Computed values

With HSE06-D3(BJ)//r2SCAN+rVV10, we obtain for the etch step (*Ge)GeF3 + H2O(g) → *GeH + GeF3(OH)(g) (H2O breaking the last Ge-Ge back bond; once the site has reacted with 2 F2) on Ge(110):F (1 F per top Ge) (A_cell = 1.36 nm²) (remark: not checked against measurements) a binding energy of the reactant to the surface (negative if bound) of -0.61 eV.
Calculations on the etch step (*Si)(*SiH)2SiF + H2O2(g) → (*Si)(*SiH)SiF(OH) + *SiH(OH) (H2O2 breaking the Si-Si chain bond) on Si(110):H (1 H per top Si) (A_cell = 1.25 nm²) with RPBE//r2SCAN+rVV10 (remark: not checked against measurements) yield a binding energy of the reactant to the surface (negative if bound) of 0.08 eV and a product energy minus the sum of the isolated reactant energies of -3.03 eV.